Simulation summary

SnSSe (Ima2), Ima2 order with 57% unlike pairs | PET-OMat-S+D3(BJ) (machine-learned potential) | relative energy taking the Ima2 atomic ordering with 71% unlike-species pairs as zero: -2.100 meV/atom